Calculated properties

formula & symmetry & method & result \\
\hline
YSc4N5 & #166 & SevenNet-l3i5+D3(BJ) (machine-learned potential) & C44 140.9 GPa; Poisson's ratio from the Hill-averaged bulk and shear moduli 0.211; longitudinal wave velocity of the polycrystalline aggregate 8.881 km s⁻¹; vt (polycrystal) 5.373 km s⁻¹; Debye temperature from elastic constants 776.4 K \\
D022 Al3Hf & - & MACE-MPA-0 (machine-learned potential) & C44 94.26 GPa; Poisson's ratio from the Hill-averaged bulk and shear moduli 0.193; longitudinal wave velocity of the polycrystalline aggregate 6.134 km s⁻¹; vt (polycrystal) 3.783 km s⁻¹; Debye temperature from elastic constants 484.4 K \\
ZnPdW6 & #123 & PET-OMAD-S (machine-learned potential) & C44 168.8 GPa \\
AlGa3In2N6 & #156 & GFN1-xTB (tight binding) & C44 34.30 GPa; Poisson's ratio from the Hill-averaged bulk and shear moduli 0.301; empirical Vickers hardness estimate 6.240 GPa; longitudinal wave velocity of the polycrystalline aggregate 5.209 km s⁻¹; vt (polycrystal) 2.781 km s⁻¹; Debye temperature from elastic constants 381.6 K \\